Relaxed structures from a DFT study of B on O's site in Zn2SnO4 (P4122)

They can include metastable forms and reference structures, such as a clean host or a free molecule. Learned potentials proposed many of the starting structures, and made any amorphous part.

A periodic cell (BO63Sn16Zn32, charge -3), relaxed in DD-RSH-CAM:
112
Lattice="6.133 6.133 -8.6148 6.133 -6.133 -8.6148 -6.133 6.133 -8.6148" pbc="T T T"
Zn 4.74 6.115 -23.69
O 4.564 3.206 -21.62
O 4.543 6.033 -21.603
Sn 3.079 4.675 -21.532
Zn 6.133 4.732 -21.541
O 7.736 3.176 -21.44
Zn 4.532 7.67 -20.513
O 2.94 4.55 -19.472
O 6.22 4.511 -19.469
Sn 7.596 3.049 -19.396
O 2.935 1.609 -19.27
O 6.232 1.567 -19.342
O 9.09 1.599 -19.286
O 2.909 7.732 -19.281
Zn 4.623 4.612 -18.316
O 1.582 0.1 -17.273
O 7.703 0.158 -17.26
O 1.589 2.946 -17.329
O 7.719 2.902 -17.347
O 1.585 6.237 -17.276
O 1.562 9.067 -17.347
O 4.548 0.123 -17.176
O 10.702 0.109 -17.173
Zn 0.001 1.399 -17.222
Zn 6.137 1.41 -17.23
Sn 3.063 1.466 -17.224
Sn 9.208 1.455 -17.241
O 4.567 6.253 -17.186
Sn 3.062 7.618 -17.223
O 4.53 2.954 -17.118
Zn 7.673 4.52 -16.147
Zn 1.542 4.611 -16.142
Zn 1.558 10.698 -16.145
O 3.183 1.612 -15.175
O 9.326 1.607 -15.185
O 3.211 7.722 -15.185
Zn 4.711 0.012 -15.064
O -0.094 1.593 -15.114
O 6.032 1.599 -15.115
Sn -1.464 3.074 -15.076
Sn 4.669 3.076 -15.064
Zn -1.401 6.165 -15.068
O -0.047 7.712 -15.105
Sn -1.441 9.189 -15.086
O 3.187 4.542 -14.963
O 6.029 4.547 -15.018
O -0.101 4.559 -15.031
Zn 4.703 6.144 -15.043
O -0.065 10.685 -15.012
O 6.005 -1.498 -14.929
O 9.406 -1.55 -14.931
Zn 7.676 1.544 -13.999
Zn 1.577 7.677 -14.006
Zn 1.527 1.557 -13.924
O 4.537 -2.938 -13.033
O 4.551 -0.099 -12.983
O -1.633 3.2 -13.047
O 4.542 3.2 -13.03
O -1.587 6.038 -12.962
O 4.548 6.025 -12.96
Sn 3.08 -1.48 -12.949
Zn 6.127 -1.381 -12.909
O 1.588 -0.146 -12.945
O 7.73 -0.081 -12.859
Sn 3.059 4.674 -12.888
Zn 0.005 4.757 -12.928
Zn 6.127 4.758 -12.921
O 1.586 6.048 -12.901
O 7.745 -2.921 -12.8
O 1.589 3.216 -12.783
O 7.718 3.202 -12.822
Zn -1.527 7.679 -11.863
Zn 4.571 1.523 -11.85
O 0.059 1.449 -11.001
O 2.961 -1.656 -10.913
O -3.223 4.549 -10.875
O -0.001 4.628 -10.927
O 2.973 4.652 -10.894
Sn 7.587 -3.055 -10.766
O 6.227 -1.569 -10.803
Zn 1.435 0.001 -10.815
Zn 7.54 0.016 -10.765
O 2.979 1.412 -10.79
O 6.238 1.575 -10.752
Sn 7.567 3.078 -10.771
O 6.216 4.566 -10.821
O 6.23 -4.542 -10.716
Sn 1.346 3.028 -10.697
Zn 1.406 6.078 -10.731
Zn 4.547 -1.503 -9.692
Zn -1.517 4.597 -9.696
Zn 4.532 4.55 -9.666
O 1.626 -0.175 -8.766
Sn 2.999 1.427 -8.65
O 4.552 0.109 -8.557
Zn 0.077 1.283 -8.634
Zn 6.112 1.434 -8.616
B 1.407 2.864 -8.564
O 4.54 -3.186 -8.51
O -1.779 3.046 -8.491
O 4.719 2.954 -8.495
Zn 1.546 4.578 -7.551
Sn -1.373 3.076 -6.498
O 3.325 1.526 -6.424
O -2.93 4.528 -6.368
O 3.187 -1.611 -6.348
O -0.166 1.517 -6.264
Zn 1.596 1.57 -5.441
Sn 3.061 -1.442 -4.306
O 1.582 -0.086 -4.251
Zn -1.543 1.547 -3.267
Zn 1.391 0.001 -2.157

A periodic cell (BO63Sn16Zn32, charge +2, net moment 1 μB), relaxed in DD-RSH-CAM with forces of up to 0.16 eV/Å left:
112
Lattice="6.133 6.133 -8.6148 6.133 -6.133 -8.6148 -6.133 6.133 -8.6148" pbc="T T T"
Zn 4.775 6.13 -23.668
O 4.523 3.226 -21.672
O 4.552 6.03 -21.604
O 7.726 3.142 -21.453
Sn 3.062 4.691 -21.514
Zn 6.125 4.7 -21.537
Zn 4.555 7.625 -20.465
O 2.931 4.515 -19.479
Sn 7.586 3.017 -19.403
O 6.221 4.502 -19.434
O 9.078 1.62 -19.298
O 6.04 1.704 -19.317
O 2.943 7.695 -19.273
O 2.861 1.588 -19.22
Zn 4.584 4.542 -18.305
Sn 9.264 1.465 -17.306
O 7.686 2.816 -17.325
O 1.577 2.929 -17.308
O 1.595 6.206 -17.275
O 1.627 9.045 -17.319
O 1.595 0.076 -17.236
Zn 0.041 1.415 -17.185
Sn 3.043 1.468 -17.17
Zn 6.053 1.54 -17.23
Zn 0.029 7.497 -17.234
Sn 3.082 7.548 -17.231
O 4.579 0.141 -17.135
O 10.736 0.115 -17.134
O 4.5 2.948 -17.056
O 4.515 6.139 -17.134
Zn 1.603 4.579 -16.171
Zn 7.67 4.52 -16.089
Zn 1.553 10.692 -16.13
O 9.29 1.569 -15.235
O 3.236 7.686 -15.181
O -0.093 1.598 -15.071
O 3.186 1.583 -15.117
O 6.04 1.577 -15.11
O -0.106 4.493 -15.139
Zn -1.346 6.102 -15.066
O -0.103 7.69 -15.136
Sn -1.455 9.183 -15.096
O 9.352 -1.586 -14.96
Zn 4.708 0.011 -15.035
Sn 4.661 3.061 -14.991
O 6.037 4.538 -14.962
Zn 4.702 6.098 -15.023
O -0.097 10.659 -15.039
O 3.177 4.502 -14.867
Zn 1.573 7.699 -14.097
Zn 1.556 1.45 -13.974
Zn 7.674 1.579 -13.973
Zn 0.201 4.29 -13.255
O 1.505 5.929 -13.061
O 4.563 -2.957 -13.033
O 4.554 -0.127 -12.987
O -1.509 3.203 -13.015
Sn 3.074 -1.498 -12.933
Zn 6.117 -1.414 -12.887
O 1.571 -0.157 -12.878
O 7.703 -0.1 -12.904
O 4.529 3.216 -12.917
Sn -2.993 4.695 -12.852
Zn 6.184 4.747 -12.892
O 4.557 6.032 -12.899
O 7.737 -2.945 -12.812
O 7.793 3.213 -12.79
Sn 3.086 4.702 -12.812
O -1.465 6.061 -12.824
O 1.659 3.161 -12.562
Zn 4.65 1.482 -11.846
Zn -1.816 7.879 -11.843
Zn 0.199 6.289 -11.712
O 2.926 -1.643 -10.883
O 6.218 -1.566 -10.822
Zn 1.424 -0.132 -10.767
Zn 7.542 -0.01 -10.764
Sn 7.616 3.052 -10.753
O -3.132 4.513 -10.816
O 6.262 4.551 -10.79
O 6.208 -4.556 -10.682
Sn 7.546 -3.06 -10.749
O 0.021 1.423 -10.701
O 3.031 1.367 -10.692
O 6.259 1.568 -10.705
O 2.869 4.831 -10.6
Sn 1.482 2.762 -10.548
O 0.519 4.815 -10.413
B 1.738 5.26 -9.939
Zn 4.585 -1.559 -9.715
Zn 4.736 4.608 -9.569
Zn -1.703 4.598 -9.459
O 1.747 5.981 -8.773
O 1.59 0.013 -8.638
Zn -0.042 1.174 -8.591
Sn 3.123 1.332 -8.627
O 4.538 -3.194 -8.531
O 4.604 0.035 -8.538
O -1.547 2.887 -8.51
O 4.517 2.911 -8.526
Zn 1.549 4.776 -7.189
O 3.194 1.588 -6.584
Sn 4.618 -3.097 -6.501
O -0.063 1.548 -6.54
Sn -1.434 3.023 -6.455
O -2.914 4.496 -6.369
O -0.119 4.551 -6.401
O 3.229 -1.576 -6.297
Zn 1.549 1.523 -5.373
O 1.648 -0.086 -4.208
Zn -1.542 1.564 -3.201
Zn 1.388 0.013 -2.117

A periodic cell (BO63Sn16Zn32, net moment 1 μB), relaxed in DD-RSH-CAM with forces of up to 0.25 eV/Å left:
112
Lattice="6.133 6.133 -8.6148 6.133 -6.133 -8.6148 -6.133 6.133 -8.6148" pbc="T T T"
Zn 4.705 6.117 -23.692
O 4.549 3.185 -21.63
Zn 6.126 4.734 -21.563
O 4.549 6.042 -21.586
O 7.704 3.204 -21.455
Sn 3.079 4.663 -21.487
O 2.925 4.514 -19.457
O 6.185 1.657 -19.397
Sn 7.566 3.131 -19.406
O 6.201 4.595 -19.447
O 9.056 1.622 -19.324
O 2.961 7.704 -19.262
O 2.925 1.558 -19.25
Zn 4.576 4.568 -18.31
O 7.599 0.237 -17.549
O 7.713 2.928 -17.356
O 1.569 0.058 -17.263
Sn 9.22 1.505 -17.283
Zn 6.042 1.553 -17.297
O 1.58 2.904 -17.319
O 1.563 6.21 -17.277
O 1.609 9.046 -17.323
O 10.637 0.093 -17.187
Zn -0.003 1.367 -17.22
Sn 3.035 1.434 -17.189
O 4.521 6.171 -17.154
Sn 3.054 7.551 -17.214
O 4.553 0.103 -17.131
O 4.519 2.929 -17.116
Zn 1.57 4.569 -16.178
Zn 7.686 4.567 -16.131
Zn 1.529 10.69 -16.134
O 9.305 1.577 -15.231
O 3.203 7.67 -15.163
Zn 4.784 -0.027 -15.06
O -0.103 1.56 -15.123
O 3.185 1.593 -15.147
O 6.058 1.565 -15.149
Sn -1.462 3.041 -15.097
Sn 4.688 3.043 -15.059
O -0.1 4.531 -15.106
Zn -1.436 6.117 -15.119
Zn 4.741 6.098 -15.06
O -0.103 7.677 -15.122
Sn -1.447 9.17 -15.071
O 6.049 4.532 -15.01
O -0.114 10.679 -15.033
O 9.348 -1.635 -14.899
O 3.194 4.498 -14.947
O 5.99 -1.653 -14.837
Zn 1.53 1.549 -13.973
Zn 7.683 1.518 -13.993
Zn 1.537 7.704 -14.037
Zn 0.071 4.678 -13.129
O 4.486 -2.99 -12.995
O 4.564 -0.128 -13.007
O -1.527 3.195 -13.026
O 4.571 3.173 -13.02
O 1.585 6.003 -12.95
O 4.579 6.018 -12.975
Sn 3.06 -1.457 -12.945
O 1.561 -0.107 -12.908
O 7.722 -0.113 -12.855
Sn 3.109 4.642 -12.905
Sn -3.018 4.657 -12.895
Zn 6.171 4.71 -12.915
O -1.498 5.983 -12.937
O 7.745 -2.972 -12.791
Zn 6.118 -1.429 -12.845
O 7.775 3.177 -12.808
O 1.533 3.243 -12.687
Zn 4.667 1.489 -11.892
Zn -1.59 7.671 -11.868
Zn -1.524 1.536 -11.835
Zn 4.605 7.655 -11.846
Zn 1.424 6.363 -11.06
O 2.931 -1.597 -10.895
O 3.008 4.536 -10.877
O 6.223 -1.601 -10.801
Zn 1.421 -0.001 -10.81
Zn 7.545 -0.021 -10.756
O 3.032 1.392 -10.833
Sn 7.612 3.038 -10.761
O -3.145 4.502 -10.843
O 6.264 4.534 -10.817
O 6.22 -4.588 -10.699
Sn 7.577 -3.099 -10.75
O 0.093 1.611 -10.684
O 6.26 1.555 -10.723
Sn 1.648 2.944 -10.631
O 0.388 4.688 -10.123
Zn 4.571 -1.515 -9.701
Zn 4.635 4.569 -9.675
Zn -1.672 4.556 -9.52
B 1.056 5.064 -8.971
O 1.553 0.014 -8.682
Sn 3.02 1.458 -8.674
O 4.512 0.108 -8.57
Zn -0.038 1.246 -8.646
Zn 6.11 1.39 -8.629
O 4.54 -3.187 -8.535
O -1.589 2.882 -8.47
O 4.591 2.931 -8.504
Zn 1.527 4.248 -7.193
O 3.183 1.594 -6.572
O -0.05 1.566 -6.549
Sn -1.471 3.006 -6.413
O -2.943 4.492 -6.37
O 3.217 -1.608 -6.338
Zn 1.561 1.499 -5.359
O 1.624 -0.119 -4.233
Zn 1.411 -0.02 -2.141

A periodic cell (BO63Sn16Zn32, charge +5), relaxed in r2SCAN with forces of up to 0.32 eV/Å left:
112
Lattice="6.133 6.133 -8.6148 6.133 -6.133 -8.6148 -6.133 6.133 -8.6148" pbc="T T T"
Zn 4.741 6.149 -23.691
O 6.033 4.568 -23.636
O 4.537 3.22 -21.642
O 4.571 6.099 -21.587
O 7.697 3.229 -21.482
Zn 6.12 4.773 -21.539
Zn 4.408 7.741 -20.586
O 2.912 4.578 -19.492
O 6.224 1.525 -19.37
Sn 7.565 3.061 -19.413
O 6.224 4.606 -19.433
O 2.946 1.591 -19.3
O 9.089 1.595 -19.323
O 2.89 7.726 -19.34
Zn 4.544 4.546 -18.402
O 1.703 9.126 -17.357
Zn 0.036 1.344 -17.252
Zn 6.154 1.397 -17.266
O 1.562 2.936 -17.332
O 7.719 2.882 -17.349
O 1.568 6.192 -17.311
O 4.534 6.193 -17.283
Sn 3.052 7.53 -17.303
O 10.722 0.05 -17.179
Sn 9.231 1.423 -17.245
Sn 3.072 1.531 -17.223
O 4.579 2.978 -17.175
Zn 0.044 7.496 -17.226
O 4.576 0.133 -17.115
Zn 1.569 4.571 -16.224
Zn 7.828 4.315 -16.07
Zn 1.484 10.707 -16.107
O -0.031 1.539 -15.167
O 6.099 1.644 -15.159
O 9.349 1.592 -15.176
O 3.224 1.669 -15.157
O -0.084 7.727 -15.182
O 3.206 7.795 -15.243
Sn -1.39 3.047 -15.116
Sn 4.741 3.148 -15.125
O -0.017 4.552 -15.089
O 6.086 4.722 -15.142
Zn -1.319 6.118 -15.066
Sn -1.485 9.216 -15.088
O 9.304 -1.559 -15.014
O 6.052 -1.522 -15.012
Zn 4.768 0.089 -15.039
O 3.207 4.62 -14.992
Zn 4.438 6.257 -14.858
Zn 1.576 1.506 -14.078
Zn 7.703 1.57 -14.017
Zn 1.497 7.746 -14.014
Zn 0.047 4.772 -13.12
O 4.54 -2.915 -12.997
Sn 3.058 -1.422 -12.953
O 4.55 -0.046 -13.003
O 4.564 3.237 -13.028
O -1.503 3.261 -13.032
Zn 6.162 4.811 -12.955
O -1.493 6.055 -12.951
O 7.7 -2.899 -12.858
Zn 6.136 -1.357 -12.915
Sn 9.187 -1.407 -12.937
O 7.691 -0.027 -12.886
O 7.714 3.24 -12.887
Sn -3.031 4.715 -12.944
Sn 3.083 4.694 -12.931
O 1.558 6.057 -12.86
O 4.547 6.086 -12.893
O 1.569 -0.005 -12.802
O 1.527 3.229 -12.842
Zn 4.704 1.55 -11.946
Zn -1.56 7.716 -11.852
O 2.962 -1.614 -10.878
O 6.202 -1.567 -10.858
Sn 1.666 2.953 -10.875
O -3.255 4.531 -10.902
O 6.168 4.577 -10.85
Sn 7.579 -3.06 -10.794
Zn 7.49 -0.006 -10.802
Sn 7.514 3.066 -10.822
O 2.864 4.56 -10.841
Zn 1.546 6.258 -10.835
O 6.218 -4.568 -10.706
Zn 1.529 -0.151 -10.738
O 6.162 1.576 -10.677
O 2.928 1.465 -10.623
O -0.261 2.253 -10.59
Zn 4.629 -1.636 -9.724
Zn 4.63 4.596 -9.668
B -0.292 2.813 -9.311
Zn -2.401 4.802 -9.272
O 0.977 3.216 -8.9
O 1.575 6.186 -8.774
O 1.707 -0.064 -8.714
O -4.436 6.136 -8.701
O 4.569 -3.231 -8.552
O 4.678 -0.03 -8.558
Sn 3.2 1.268 -8.576
O 4.413 2.929 -8.56
O -1.46 3.02 -8.62
Zn 0.096 0.311 -7.879
Zn 1.522 4.748 -7.471
O 3.148 1.571 -6.572
O 3.279 -1.562 -6.389
O -0.099 1.556 -6.418
Sn -1.403 3.102 -6.406
O -2.918 4.552 -6.424
Zn 1.572 1.591 -5.308
O 1.599 -0.056 -4.27
Zn -1.517 1.62 -3.19
Zn 1.363 0.022 -2.193

A periodic cell (BO63Sn16Zn32, charge +4, atomic moments summing to 0.7 μB), relaxed in r2SCAN with forces of up to 0.23 eV/Å left:
112
Lattice="6.133 6.133 -8.6148 6.133 -6.133 -8.6148 -6.133 6.133 -8.6148" pbc="T T T"
Zn 4.754 6.147 -23.693
O 4.528 3.219 -21.645
O 4.563 6.098 -21.586
O 7.687 3.235 -21.478
Zn 6.113 4.767 -21.546
Zn 4.434 7.721 -20.536
O 2.905 4.581 -19.491
O 6.232 1.539 -19.375
Sn 7.566 3.088 -19.408
O 6.213 4.625 -19.43
O 2.949 1.592 -19.306
O 9.08 1.604 -19.323
O 2.881 7.716 -19.324
Zn 4.538 4.55 -18.396
O 1.669 9.113 -17.352
Zn 6.169 1.387 -17.273
O 1.575 2.943 -17.331
O 7.723 2.87 -17.349
O 1.537 6.194 -17.303
Sn 3.027 7.529 -17.286
O 10.736 0.056 -17.176
Zn 0.038 1.36 -17.248
Sn 9.237 1.412 -17.25
Sn 3.074 1.516 -17.231
O 4.59 2.963 -17.189
O 4.493 6.163 -17.216
O 4.591 0.125 -17.126
Zn 1.571 4.571 -16.209
Zn 7.872 4.323 -16.098
Zn 1.502 10.719 -16.127
O -0.024 1.541 -15.165
O 6.115 1.626 -15.173
O 9.354 1.59 -15.177
O 3.251 1.651 -15.171
O 6.125 4.7 -15.157
O -0.098 7.725 -15.178
O 3.184 7.808 -15.233
Sn -1.379 3.04 -15.103
Sn 4.765 3.141 -15.14
O -0.032 4.57 -15.092
Zn -1.352 6.127 -15.107
Sn -1.491 9.219 -15.095
O 9.297 -1.554 -15.016
O 6.045 -1.521 -14.997
Zn 4.765 0.089 -15.027
O 3.231 4.607 -15.013
O -0.095 10.698 -15.03
Zn 4.412 6.259 -14.884
Zn 1.595 1.523 -14.074
Zn 7.709 1.571 -14.016
Zn 1.488 7.747 -14.01
O 4.624 3.245 -13.055
Zn 0.074 4.778 -13.104
O 4.533 -2.906 -12.985
O 4.534 -0.025 -12.978
O -1.484 3.241 -13.006
Zn 6.18 4.814 -12.968
O -1.486 6.058 -12.963
O 7.691 -2.898 -12.853
Sn 3.045 -1.413 -12.946
Sn 9.18 -1.407 -12.94
Zn 6.12 -1.339 -12.895
O 7.685 -0.026 -12.879
O 1.611 3.214 -12.933
O 7.74 3.236 -12.88
Sn -3.01 4.708 -12.932
Sn 3.123 4.686 -12.944
O 1.599 6.067 -12.897
O 4.578 6.098 -12.926
O 1.549 -0.014 -12.833
Zn 4.611 1.591 -11.905
Zn -1.549 7.714 -11.861
O 2.933 -1.569 -10.874
Sn 1.512 3.176 -10.896
O -3.228 4.522 -10.887
O 3 4.602 -10.871
O 6.202 4.592 -10.855
Zn 1.531 6.231 -10.857
Sn 7.572 -3.055 -10.789
O 6.186 -1.564 -10.84
Zn 1.467 -0.044 -10.767
Zn 7.47 -0.001 -10.794
Sn 7.516 3.064 -10.818
O 6.214 -4.563 -10.709
O 2.797 1.62 -10.651
O 6.142 1.586 -10.694
O -0.238 1.978 -10.457
Zn 4.587 -1.598 -9.715
Zn 4.645 4.603 -9.685
Zn -2.193 4.765 -9.374
B -0.25 2.618 -9.221
O 1.001 3.031 -8.756
O 1.586 6.158 -8.777
O 1.705 -0.082 -8.719
O -4.468 6.165 -8.695
O 4.596 0.037 -8.591
Sn 3.107 1.361 -8.627
Zn 6.131 1.368 -8.622
O 4.427 2.948 -8.561
O -1.448 2.973 -8.605
O 4.561 -3.213 -8.548
Zn 0.098 0.263 -7.865
Zn 1.509 4.705 -7.482
O 3.124 1.597 -6.601
O 3.295 -1.571 -6.376
O -0.116 1.537 -6.408
Sn -1.409 3.097 -6.394
O -2.914 4.559 -6.416
Zn 1.571 1.589 -5.316
O 1.622 -0.056 -4.265
Zn -1.527 1.609 -3.192
Zn 1.377 0.03 -2.183
